(0001) Cu3Sn surface (No. 194), film 6.5 angstroms in thickness; PBEsol+D3; electronic DOS in a window of about ±0.2 eV centered on the Fermi energy 0.412 states/eV per atom
Sb2Se2Te (No. 160); LDA; calculated largest Eg near the Fermi energy 0.442 eV; calculated electronic gap between occupied and empty levels 0.442 eV